- Ag8Au2Ga in C2/m: r2SCAN volume-normalised absorption cross-section of a small spherical particle in water over 400–700 nm 35 μm²/μm³, volume-normalised absorption cross-section of a small spherical particle in water over 700–1350 nm 1.2 μm²/μm³
- hexagonal SrIr<sub>2</sub>Ga<sub>9</sub> in P6/mmm: r2SCAN bulk modulus B 90 GPa
- SrCuAl in P4/nmm: r2SCAN imaginary part of the interband dielectric function at 0.5 eV 30, imaginary part of the interband dielectric function at 0.75 eV 17, imaginary part of the interband dielectric function at 1 eV 17, imaginary part of the interband dielectric function at 1.25 eV 17, imaginary part of the interband dielectric function at 1.5 eV 23, imaginary part of the interband dielectric function at 2 eV 12
- tetragonal Ba<sub>2</sub>Zn<sub>4</sub>AlGe<sub>3</sub> in P-4m2: r2SCAN DOS at the Fermi level 0.24 per eV per atom
- monoclinic RbRhF<sub>4</sub> in C2/c: HSE06 calculated direct band gap 3.04 eV, calculated SOC-corrected band gap 2.97 eV
- orthorhombic Sc<sub>3</sub>TaO<sub>7</sub> in C222<sub>1</sub>: r2SCAN hole effective mass along the b axis 2.1 m0, effective mass of holes in the a direction 2.2 m0, m<sub>h</sub>* (∥ c) 2.8 m0
- tetragonal AuAlSn in P4/nmm: r2SCAN width of the photon-energy range with hyperbolic dispersion 0.00 eV, interband ε<sub>2</sub> averaged over 800–2500 nm 40
- Zr2V3Pt in P63/mmc: r2SCAN magnitude of e²qQ/h at the V site 2.63 MHz, maximum vanadium nuclear quadrupole resonance (NQR) frequency 0.540 MHz
- hexagonal Y<sub>7</sub>Pd<sub>3</sub> in P6<sub>3</sub>mc: r2SCAN DOS at the Fermi level 1.10 per eV per atom
- orthorhombic Mg<sub>8</sub>In<sub>3</sub>Sn<sub>2</sub> in Cmmm, 119Sn Mössbauer spectrum: r2SCAN δ<sub>IS</sub> (Sn, rel. to CaSnO<sub>3</sub> or SnO<sub>2</sub>) 1.87 mm/s, Sn quadrupole splitting -0.55 mm/s, V<sub>zz</sub>(Sn) 6.59 ×10²¹ V/m², electric field gradient asymmetry η at the tin nucleus 0.24
- orthorhombic Sc<sub>3</sub>IrGa<sub>2</sub>AlGe<sub>2</sub> in Amm2: r2SCAN nearest-neighbour Ir–Al distance 2.54 Å, nearest-neighbour Ga–Ge distance 2.59 Å, nearest-neighbour Sc–Ir distance 2.74 Å
- monoclinic Ca<sub>3</sub>Mg<sub>7</sub>Sn<sub>4</sub> in C2/m: r2SCAN volume-normalised absorption cross-section of a small spherical particle in water over 400–700 nm 12 μm²/μm³, volume-normalised absorption cross-section of a small spherical particle in water over 700–1350 nm 4.1 μm²/μm³
- CrNi12In3 in P4/mmm: r2SCAN DOS at the Fermi level 0.81 per eV per atom
- Hf2CoPt in Cmcm: r2SCAN DOS at the Fermi level (SOC included) 0.44 per eV per atom, E<sub>coh</sub> with spin-orbit coupling 6.23 eV atom⁻¹
- Li4Tl3Sn in I4/mmm: r2SCAN Sn 5p orbital occupancy per atom 3.1, Sn 5p-band center vs. E<sub>F</sub> (occupied states) -2.07 eV
- tetragonal Sc<sub>5</sub>Co<sub>4</sub>Zn in P4/mmm: r2SCAN bulk modulus B 94 GPa
- Zr5RuCu4 in P4/mmm: r2SCAN reflection dip wavelength λ<sub>dip</sub> 390 nm, minimum reflectance of the dip 39 %
- trigonal KTlWF<sub>6</sub> in P-31c: r2SCAN+U W local moment 0.96 Bohr magnetons, F local moment 0.03 Bohr magnetons
- triclinic Tl<sub>2</sub>IF<sub>5</sub> in P-1: r2SCAN+rVV10 effective hole mass along a direction 6° from the a axis 0.51 m0, hole effective mass m<sub>h</sub>* at 7° from [010] 1.6 m0, hole effective mass m<sub>h</sub>* at 8° from the (001) normal 13 m0
- Sr4CrTa3O12 in Im-3m: r2SCAN+U electric field gradient asymmetry η at the tantalum nucleus 0.00, magnitude of e²qQ/h at the Ta site 137 MHz, maximum tantalum nuclear quadrupole resonance (NQR) frequency 29.3 MHz
- Zn2PbSrO2S2 in P3m1: r2SCAN m<sub>e</sub>* (DOS) 0.34 m0, 300 K effective density of conduction-band states N<sub>C</sub> 4.9e+18 cm⁻³, energy difference between the first and second conduction bands 0.54 eV, effective hole mass 2.4 m0, valence band DOS mass 9.4 m0, N<sub>v</sub> at 300 K 7.2e+20 cm⁻³
- rhombohedral Zr<sub>3</sub>Ir<sub>4</sub> in R-3: r2SCAN ρλ product along the least favorable axis 19.3 ×10⁻¹⁶ Ω m²
- Fr2Fe3F8 in C2/m: r2SCAN+U m<sub>e</sub>* (DOS) 0.29 m0, 300 K effective density of conduction-band states N<sub>C</sub> 3.9e+18 cm⁻³, E(next same-spin CB) − E(lowest CB) 2.17 eV, energy of the opposite-spin conduction band minimum above the CBM 0.20 eV, valence band DOS mass 26 m0, N<sub>v</sub> at 300 K 3.4e+21 cm⁻³
- orthorhombic Cs<sub>2</sub>SnO<sub>2</sub> in P2<sub>1</sub>2<sub>1</sub>2<sub>1</sub>: r2SCAN+rVV10 average volume of cesium atoms by Bader partitioning 35.2 Å^3, average volume of tin atoms by Bader partitioning 29.4 Å^3, average volume of oxygen atoms by Bader partitioning 17.1 Å^3